Relaxed structures from a DFT study of Si on P's site at the Ga core of the 90° Shockley partial in GaP (F-43m)

They can include metastable forms and reference structures, such as a clean host or a free molecule. Learned potentials proposed many of the starting structures, and made any amorphous part.

The defect in the dipole's cell (Ga288P287Si, charge +3), relaxed in r2SCAN:
576
Lattice="18.8726 -18.9398 0.0166 21.1277 18.9398 -0.0294 0 0 15.4207" pbc="T T T"
Ga 21.855 -15.363 0.012
P 15.074 -13.024 0.01
Ga 17.302 -12.226 0.01
P 10.559 -9.879 0.021
P 17.276 -9.862 0.008
Ga 19.503 -9.07 0.006
P 19.543 -6.707 0.005
P 26.158 -6.699 0.002
Ga 28.378 -5.95 0.022
Ga 8.314 -5.875 0.016
Ga 21.769 -5.91 0.003
P 28.441 -3.586 0.015
P 8.307 -3.48 0.017
P 21.891 -3.547 -0.001
Ga 3.698 -2.766 0.01
Ga 17.486 -2.77 -0.004
P 3.403 -0.397 0.028
P 17.781 -0.415 -0.006
Ga 13.281 0.466 0.019
P 34.084 2.707 0
P 13.688 2.798 -0.007
P 20.313 2.756 -0.006
P 7.333 2.89 0.005
Ga 15.934 3.551 0
Ga 22.562 3.563 -0.008
Ga 36.31 3.556 -0.015
P 16.033 5.907 0.006
P 22.676 5.923 -0.003
P 29.427 5.852 0.032
Ga 18.255 6.698 -0.002
Ga 24.921 6.703 0.001
Ga 31.674 6.667 -0.001
Ga 11.686 6.753 -0.005
P 11.675 9.078 -0.002
P 18.289 9.056 0.002
P 24.965 9.074 -0.003
Ga 13.888 9.829 0.031
Ga 20.504 9.858 -0.006
Ga 27.205 9.864 0.009
P 20.477 12.223 -0.012
P 27.204 12.248 -0.007
Ga 16.059 12.948 -0.007
Ga 22.695 13.015 -0.015
Ga 18.136 16.146 -0.025
Ga 7.711 0.593 0.094
Ga 29.41 3.465 0.087
P 13.859 12.17 0.07
Ga 30.664 -2.891 0.224
P 31.267 -0.6 0.749
P 33.335 -0.603 1.637
P 16.335 -16.176 1.928
Ga 18.547 -15.371 1.931
P 18.431 -13.015 1.932
P 25.036 -12.937 1.926
Ga 13.912 -12.271 1.939
Ga 20.641 -12.217 1.933
P 13.911 -9.886 1.938
P 20.612 -9.86 1.93
P 27.215 -9.816 1.926
Ga 16.152 -9.082 1.938
Ga 22.82 -9.056 1.932
Ga 29.442 -9.115 1.937
P 29.435 -6.788 1.938
P 9.459 -6.663 1.946
P 16.195 -6.708 1.94
P 22.855 -6.702 1.929
Ga 11.729 -5.91 1.918
Ga 18.441 -5.92 1.933
Ga 25.069 -5.923 1.927
P 18.562 -3.554 1.935
P 25.163 -3.565 1.921
P 4.875 -3.521 1.942
P 11.809 -3.543 1.878
Ga 33.758 -2.923 1.93
Ga 14.106 -2.754 1.915
Ga 20.811 -2.751 1.922
Ga 27.379 -2.818 1.936
P 27.7 -0.461 1.865
P 14.439 -0.394 1.901
P 21.116 -0.397 1.9
Ga 16.709 0.393 1.907
Ga 23.389 0.407 1.854
Ga 37.779 0.408 1.875
Ga 10.551 0.715 1.912
P 16.994 2.746 1.922
P 4.083 2.776 1.921
P 23.681 2.757 1.907
Ga 32.837 3.422 1.929
Ga 25.967 3.517 1.916
Ga 19.229 3.55 1.918
Ga 6.219 3.674 1.94
Ga 12.723 3.657 1.94
P 32.792 5.823 1.918
P 19.344 5.91 1.925
P 26.046 5.89 1.922
P 12.752 5.986 1.934
Ga 14.975 6.715 1.937
Ga 21.571 6.712 1.923
Ga 8.352 6.801 1.903
P 21.615 9.077 1.922
P 28.333 9.05 1.937
Ga 17.192 9.842 1.931
Ga 23.845 9.87 1.922
P 17.158 12.195 1.929
P 23.831 12.241 1.915
Ga 19.357 12.999 1.916
Ga 26.063 13.041 1.919
P 19.253 15.359 1.9
Ga 21.448 16.164 1.894
P 21.15 18.529 1.872
Ga 9.438 -9.061 1.952
Ga 31.634 -6.047 2.041
Ga 7.12 -2.699 1.954
Ga 4.505 0.433 1.955
P 10.475 2.997 1.952
Ga 28.304 6.658 1.963
P 14.984 9.056 1.951
P 6.854 -0.312 2.068
P 30.487 2.649 2.065
P 31.593 -3.712 2.174
Ga 29.856 0.362 2.374
P 36.615 -0.419 3.743
Ga 26.589 0.383 3.744
Ga 34.311 0.381 3.706
P 21.885 -3.552 3.849
Ga 24.111 -2.761 3.844
Ga 10.722 -2.731 3.808
P 3.337 -0.405 3.821
P 11.296 -0.402 3.774
P 24.375 -0.405 3.817
Ga 1.092 0.406 3.815
Ga 20.026 0.402 3.839
P 34.056 2.728 3.833
P 13.735 2.771 3.847
P 20.318 2.755 3.841
Ga 36.304 3.543 3.819
Ga 22.57 3.553 3.836
P 22.682 5.918 3.844
P 9.445 6.089 3.839
Ga 24.927 6.703 3.846
P 24.972 9.079 3.846
Ga 20.499 9.853 3.85
P 20.468 12.215 3.843
P 27.221 12.271 3.845
Ga 22.682 13.005 3.838
P 22.575 15.368 3.824
Ga 18.137 16.165 3.818
P 19.653 -16.178 3.857
Ga 21.845 -15.365 3.868
P 15.07 -13.035 3.861
P 21.742 -13.013 3.861
Ga 17.3 -12.235 3.859
Ga 23.932 -12.196 3.869
P 10.56 -9.889 3.874
P 17.278 -9.871 3.86
P 23.903 -9.853 3.861
Ga 12.799 -9.071 3.869
Ga 19.504 -9.075 3.858
Ga 26.106 -9.079 3.858
P 12.83 -6.685 3.868
P 19.545 -6.713 3.857
P 26.114 -6.748 3.858
Ga 28.338 -6.076 3.864
Ga 15.085 -5.897 3.868
Ga 21.768 -5.912 3.855
Ga 8.337 -5.818 3.874
P 28.33 -3.76 3.851
P 34.852 -3.621 3.872
P 15.18 -3.519 3.878
P 8.352 -3.392 3.88
Ga 3.656 -2.77 3.851
Ga 17.464 -2.751 3.861
P 17.741 -0.395 3.869
Ga 13.516 0.412 3.895
P 27.064 2.711 3.868
P 7.262 2.918 3.868
Ga 15.953 3.554 3.858
Ga 9.412 3.787 3.898
P 29.421 5.846 3.917
P 16.039 5.909 3.863
Ga 18.257 6.696 3.854
Ga 31.675 6.654 3.855
Ga 11.674 6.768 3.862
P 11.67 9.096 3.859
P 18.287 9.052 3.854
Ga 13.893 9.814 3.887
Ga 27.214 9.878 3.856
P 13.876 12.146 3.925
Ga 16.059 12.962 3.862
Ga 29.395 3.458 3.983
Ga 30.448 -2.917 4.103
Ga 7.743 0.625 4.127
P 29.875 -0.612 4.645
Ga 9.911 0.618 5.319
P 27.797 -0.602 5.51
P 33.434 -0.469 5.685
Ga 37.736 0.394 5.684
P 10.511 2.865 5.724
Ga 21.439 16.168 5.748
P 21.13 18.533 5.705
P 16.305 -16.187 5.779
Ga 18.523 -15.382 5.783
P 18.418 -13.024 5.788
P 25.027 -12.954 5.806
Ga 13.949 -12.236 5.794
Ga 20.629 -12.224 5.788
P 13.931 -9.865 5.792
P 20.604 -9.867 5.788
P 27.21 -9.811 5.792
Ga 9.438 -9.063 5.799
Ga 16.168 -9.073 5.787
Ga 22.811 -9.063 5.787
Ga 29.437 -9.099 5.805
P 29.435 -6.767 5.811
P 9.452 -6.664 5.798
P 16.209 -6.704 5.784
P 22.843 -6.711 5.785
Ga 11.707 -5.858 5.797
Ga 18.45 -5.917 5.783
Ga 25.057 -5.945 5.786
P 4.804 -3.571 5.778
P 18.572 -3.553 5.778
P 25.131 -3.596 5.781
P 11.758 -3.457 5.809
Ga 27.343 -2.908 5.761
Ga 20.817 -2.75 5.777
Ga 33.744 -2.833 5.786
Ga 7.013 -2.723 5.778
Ga 14.079 -2.701 5.823
P 6.464 -0.397 5.812
P 21.104 -0.396 5.769
Ga 4.28 0.408 5.795
Ga 16.669 0.402 5.827
Ga 23.351 0.417 5.757
P 4.048 2.771 5.785
P 17.014 2.752 5.784
P 23.659 2.765 5.773
Ga 19.244 3.547 5.774
Ga 25.932 3.543 5.77
Ga 32.923 3.529 5.802
Ga 6.203 3.645 5.801
Ga 12.719 3.61 5.776
P 19.349 5.909 5.779
P 26.034 5.907 5.781
P 32.843 5.894 5.78
P 12.75 5.952 5.772
Ga 14.967 6.708 5.794
Ga 21.575 6.702 5.774
Ga 28.29 6.681 5.818
Ga 8.342 6.802 5.774
P 14.982 9.05 5.81
P 21.609 9.065 5.775
P 28.326 9.063 5.791
Ga 17.192 9.832 5.782
Ga 23.837 9.848 5.773
P 17.162 12.182 5.779
P 23.806 12.215 5.766
Ga 19.355 13.002 5.768
Ga 26.031 13.003 5.765
P 19.245 15.366 5.751
Ga 31.643 -6.037 5.865
P 31.613 -3.698 5.948
P 14.372 -0.341 5.932
P 30.685 2.695 5.924
Ga 31.292 0.404 6.227
P 9.731 -0.392 7.449
Ga 10.4 -2.697 7.639
P 24.524 -0.401 7.623
Ga 26.837 0.389 7.578
Ga 34.549 0.365 7.568
Ga 9.47 3.686 7.64
P 19.632 -16.18 7.717
Ga 21.82 -15.363 7.714
P 15.077 -13.032 7.721
P 21.738 -13.006 7.719
Ga 17.304 -12.231 7.719
Ga 23.924 -12.168 7.715
P 10.56 -9.879 7.729
P 17.28 -9.867 7.716
P 23.915 -9.823 7.717
Ga 12.8 -9.072 7.718
Ga 19.505 -9.071 7.716
Ga 26.125 -9.037 7.716
P 12.841 -6.686 7.705
P 19.547 -6.708 7.713
P 26.156 -6.692 7.718
Ga 8.264 -5.916 7.72
Ga 15.1 -5.916 7.712
Ga 21.771 -5.907 7.712
Ga 28.378 -5.949 7.732
P 28.443 -3.585 7.726
P 34.845 -3.646 7.701
P 8.178 -3.546 7.708
P 15.218 -3.55 7.709
P 21.893 -3.543 7.705
Ga 3.649 -2.782 7.712
Ga 17.489 -2.763 7.711
Ga 24.122 -2.746 7.702
P 3.267 -0.423 7.73
P 17.795 -0.41 7.716
P 36.763 -0.426 7.655
Ga 1.026 0.397 7.705
Ga 7.545 0.421 7.701
Ga 20.038 0.404 7.696
P 27.1 2.732 7.673
P 34.084 2.703 7.712
P 7.326 2.794 7.686
P 20.319 2.757 7.707
P 13.809 2.887 7.709
Ga 36.31 3.549 7.697
Ga 16.006 3.613 7.709
Ga 22.565 3.559 7.703
P 22.674 5.917 7.707
P 29.426 5.853 7.741
P 9.451 6.012 7.673
P 16.069 5.951 7.718
Ga 11.67 6.741 7.693
Ga 18.279 6.722 7.708
Ga 24.917 6.692 7.711
Ga 31.675 6.666 7.708
P 11.67 9.07 7.703
P 18.296 9.072 7.713
P 24.952 9.059 7.707
Ga 13.883 9.825 7.738
Ga 27.189 9.84 7.718
Ga 20.507 9.861 7.703
P 20.467 12.221 7.698
P 27.165 12.213 7.7
Ga 16.059 12.947 7.703
Ga 22.68 13.004 7.694
P 22.567 15.366 7.683
Ga 18.139 16.146 7.686
Ga 29.41 3.464 7.796
P 13.858 12.168 7.78
Ga 30.667 -2.891 7.934
Ga 13.368 0.591 7.92
P 31.271 -0.6 8.459
Ga 11.132 0.645 8.971
P 33.34 -0.604 9.349
P 11.755 -3.422 9.531
P 10.564 2.877 9.523
P 16.329 -16.181 9.647
Ga 18.538 -15.373 9.649
P 18.427 -13.017 9.648
P 25.033 -12.964 9.628
Ga 13.913 -12.276 9.647
Ga 20.635 -12.217 9.645
P 13.915 -9.892 9.64
P 20.61 -9.86 9.643
P 27.213 -9.833 9.633
Ga 16.156 -9.088 9.644
Ga 22.817 -9.053 9.643
Ga 29.438 -9.12 9.64
P 29.434 -6.792 9.647
P 9.455 -6.659 9.64
P 16.203 -6.716 9.642
P 22.854 -6.699 9.64
Ga 18.446 -5.924 9.641
Ga 25.068 -5.918 9.641
Ga 11.708 -5.834 9.6
P 4.813 -3.566 9.65
P 18.574 -3.558 9.639
P 25.162 -3.561 9.632
Ga 33.76 -2.925 9.642
Ga 27.379 -2.817 9.646
Ga 14.11 -2.723 9.615
Ga 20.819 -2.749 9.631
P 27.698 -0.459 9.573
P 21.132 -0.396 9.609
Ga 4.335 0.416 9.638
Ga 23.398 0.409 9.563
Ga 37.771 0.404 9.608
P 4.061 2.772 9.623
P 17.023 2.757 9.64
P 23.683 2.759 9.621
Ga 32.837 3.42 9.64
Ga 25.968 3.518 9.628
Ga 6.216 3.638 9.562
Ga 19.247 3.555 9.638
Ga 12.73 3.71 9.602
P 32.792 5.822 9.628
P 19.352 5.913 9.637
P 26.047 5.89 9.634
P 12.765 6.024 9.635
Ga 14.987 6.735 9.644
Ga 21.575 6.71 9.635
Ga 8.353 6.779 9.589
P 28.333 9.05 9.646
P 21.61 9.072 9.634
Ga 17.196 9.85 9.642
Ga 23.836 9.855 9.633
P 17.158 12.201 9.642
P 23.808 12.221 9.626
Ga 19.357 13 9.63
Ga 26.034 13.004 9.628
P 19.25 15.36 9.617
Ga 21.443 16.163 9.615
P 21.139 18.527 9.624
Ga 9.441 -9.06 9.659
Ga 7.047 -2.786 9.671
P 6.613 -0.419 9.666
P 14.564 -0.392 9.679
Ga 16.788 0.4 9.667
Ga 28.306 6.658 9.674
P 14.99 9.07 9.661
Ga 31.633 -6.05 9.751
P 30.486 2.649 9.775
P 31.593 -3.714 9.884
Ga 29.855 0.362 10.082
P 11.078 -0.307 11.25
Ga 34.307 0.381 11.423
Ga 9.512 3.699 11.434
P 12.829 -6.676 11.531
Ga 10.712 -2.674 11.515
P 24.378 -0.403 11.53
P 36.61 -0.421 11.47
Ga 26.591 0.384 11.455
P 34.054 2.728 11.546
P 13.712 2.783 11.53
P 7.305 2.932 11.531
Ga 36.302 3.542 11.535
P 9.454 6.022 11.51
P 22.579 15.369 11.545
Ga 18.136 16.164 11.536
P 19.66 -16.178 11.576
Ga 21.85 -15.363 11.573
P 15.069 -13.036 11.572
P 21.743 -13.013 11.574
Ga 17.298 -12.235 11.572
Ga 23.933 -12.201 11.562
P 10.56 -9.887 11.581
P 17.278 -9.872 11.571
P 23.905 -9.858 11.568
Ga 12.797 -9.066 11.557
Ga 19.503 -9.076 11.57
Ga 26.11 -9.086 11.563
P 26.115 -6.753 11.567
P 19.546 -6.714 11.567
Ga 28.338 -6.079 11.574
Ga 15.091 -5.911 11.564
Ga 21.768 -5.91 11.566
Ga 8.339 -5.84 11.574
P 28.329 -3.762 11.561
P 21.887 -3.551 11.56
P 34.851 -3.622 11.587
P 15.196 -3.54 11.558
P 8.359 -3.418 11.563
Ga 3.665 -2.781 11.579
Ga 17.48 -2.76 11.563
Ga 24.113 -2.758 11.557
P 3.361 -0.41 11.598
P 17.818 -0.408 11.598
Ga 1.099 0.406 11.569
Ga 13.439 0.417 11.557
Ga 20.076 0.402 11.564
Ga 7.29 0.648 11.563
P 27.065 2.712 11.581
P 20.327 2.758 11.563
Ga 15.943 3.552 11.557
Ga 22.576 3.556 11.554
P 29.421 5.847 11.628
P 16.038 5.91 11.57
P 22.684 5.92 11.559
Ga 18.257 6.697 11.563
Ga 24.929 6.703 11.56
Ga 31.675 6.656 11.564
Ga 11.669 6.77 11.554
P 11.663 9.096 11.568
P 18.288 9.053 11.565
P 24.972 9.078 11.558
Ga 13.89 9.812 11.596
Ga 20.501 9.853 11.562
Ga 27.214 9.874 11.567
P 13.874 12.144 11.637
P 20.469 12.216 11.557
P 27.219 12.266 11.552
Ga 16.057 12.961 11.575
Ga 22.684 13.004 11.554
Ga 29.395 3.459 11.694
Ga 30.446 -2.919 11.813
P 29.873 -0.613 12.354
P 27.797 -0.603 13.221
Ga 10.529 0.718 13.23
P 33.425 -0.47 13.397
Ga 37.74 0.398 13.408
P 10.5 2.992 13.418
P 21.141 18.533 13.444
P 16.312 -16.183 13.493
Ga 18.532 -15.379 13.499
P 18.42 -13.022 13.502
P 25.044 -12.944 13.5
Ga 13.946 -12.232 13.5
Ga 20.632 -12.224 13.501
P 13.927 -9.86 13.489
P 20.604 -9.866 13.499
P 27.221 -9.831 13.49
Ga 9.44 -9.064 13.511
Ga 16.166 -9.074 13.496
Ga 22.812 -9.065 13.494
Ga 29.44 -9.099 13.517
P 29.434 -6.769 13.522
P 9.461 -6.664 13.503
P 16.207 -6.708 13.49
P 22.843 -6.713 13.495
Ga 11.726 -5.893 13.472
Ga 18.449 -5.922 13.494
Ga 25.058 -5.948 13.495
P 18.574 -3.56 13.489
P 25.13 -3.599 13.492
P 4.865 -3.54 13.497
P 11.795 -3.514 13.46
Ga 27.342 -2.909 13.472
Ga 7.119 -2.771 13.497
Ga 14.095 -2.755 13.496
Ga 20.82 -2.753 13.49
Ga 33.74 -2.833 13.498
P 14.391 -0.39 13.536
P 21.127 -0.4 13.496
Ga 4.427 0.43 13.519
Ga 16.693 0.395 13.505
Ga 23.366 0.418 13.477
P 16.988 2.747 13.492
P 4.093 2.779 13.486
P 23.665 2.767 13.489
Ga 19.23 3.547 13.488
Ga 25.935 3.545 13.483
Ga 32.92 3.531 13.513
Ga 6.237 3.667 13.496
Ga 12.745 3.66 13.458
P 19.344 5.908 13.491
P 26.036 5.91 13.494
P 32.842 5.896 13.49
P 12.754 5.987 13.479
Ga 14.976 6.717 13.499
Ga 21.574 6.706 13.487
Ga 28.291 6.683 13.53
Ga 8.369 6.777 13.455
P 14.985 9.057 13.522
P 21.615 9.071 13.487
P 28.329 9.067 13.502
Ga 17.196 9.834 13.493
Ga 23.845 9.86 13.486
P 17.165 12.184 13.492
P 23.827 12.232 13.479
Ga 19.358 13.005 13.482
Ga 26.059 13.022 13.481
P 19.252 15.368 13.467
Ga 21.448 16.169 13.469
Ga 31.642 -6.038 13.576
P 6.795 -0.376 13.569
P 30.683 2.696 13.635
P 31.61 -3.699 13.659
Ga 31.286 0.404 13.938
Si 10.728 -0.385 15.283
P 24.529 -0.404 15.341
Ga 26.841 0.387 15.292
Ga 34.542 0.368 15.277
P 19.662 -16.176 15.422
P 21.752 -13.007 15.426
Ga 23.935 -12.166 15.425
P 23.92 -9.824 15.421
Ga 12.804 -9.081 15.423
Ga 26.132 -9.046 15.417
P 12.843 -6.704 15.406
Ga 15.099 -5.925 15.421
P 15.216 -3.557 15.415
P 34.844 -3.646 15.411
Ga 10.618 -2.765 15.388
Ga 24.121 -2.749 15.414
P 36.751 -0.427 15.362
Ga 1.105 0.407 15.406
Ga 20.031 0.402 15.405
P 27.102 2.731 15.385
Ga 9.483 3.743 15.397
P 9.462 6.052 15.396
P 22.603 15.383 15.393
